Computed values

Compound  Case  Functional  Remark  Segregation energy from a substitutional site in bulk RhAl (negative if bound) (most stable site) [eV]
Ru substitution for Al at the coincidence-lattice interface between RhAl(110) and O-terminated α-quartz SiO2(0001)  1 solute per 1.25 nm², 10:6 surface unit cell match, twist angle 0°, SiO2 strain 0.9% and -1.1%  r2SCAN  not checked against measurements; an idealized interface, with no sites tried inside the SiO2; the partner has distorted  -0.36